[G0W0@ωB97X-D3(BJ)//ωB97X-D3(BJ)] gaseous SiF3(NH2), name: aminotrifluorosilane (remark: not checked against measurements): IE of occupied level 9, numbered from the top with degenerate levels merged = 20.4 eV, IE of occupied level 10, numbered from the top with degenerate levels merged = 28.2 eV, IE of occupied level 11, numbered from the top with degenerate levels merged = 37.7 eV, IE of occupied level 12, numbered from the top with degenerate levels merged = 38.5 eV
[TASK on r2SCAN geometries] hexagonal SiC (4H, P6₃mc) with 3.0×10²¹ Mn atoms/cm³ occupying 6.25% of the C positions, neutral periodic dopants at a hexagonal site (4 Si neighbours), undoped r2SCAN lattice, m site symmetry, no spin-orbit (remark: not checked against measurements; another form is close in energy, and other methods may prefer it): calculated average energy above EV of the second-lowest minority-spin defect band in the gap = 0.94 eV, calculated lower edge of the second-lowest minority-spin impurity band in the band gap relative to the VBM = 0.63 eV, calculated top edge of the second-lowest spin-minority impurity band in the band gap relative to the valence band maximum = 1.46 eV, occupation of the second-lowest minority-spin in-gap impurity band = 100 %, localisation on Mn of the second-lowest minority-spin in-gap impurity band = 57 %, share of the second-lowest minority-spin intragap impurity band carried by the host atoms adjacent to the Mn dopant = 19 %
[PBEsol on HSE06 geometries] tetragonal TiSrO3 (I4/mcm), point defect Au_Ti, charge -2, spin 1/2, about C1 symmetry, nucleus: O with 1 Ti at 1.84 Å, 1 Au at 2.10 Å and 4 Sr at 2.59 to 2.97 Å, 2.1 Å from the atom with the most spin, mean of 4 alike (remark: this charge is never the stable one; some of the distortion may be the host's own): isotropic ¹⁷O hyperfine constant A_iso = -67.6 MHz, ¹⁷O anisotropic HFCC A_aniso (A∥ = A_iso + 2A_aniso) = -14.3 MHz, oxygen-17 quadrupole coupling constant (QCC) = -3.79 MHz, ∫(ρ↑ − ρ↓) dV over the atom's Voronoi cell = 0.093 electrons
[r2SCAN on HSE06 geometries] corundum (Al2O3), Zn_Al-Mg_Al associate, charge 0, spin 1, about C1 symmetry, nucleus: Zn with 6 O at 1.92 to 2.24 Å, part of the defect, 2.24 Å from the atom with the most spin (remark: the sign means little, as η is near 1): CQ(⁶⁷Zn) = -12.1 MHz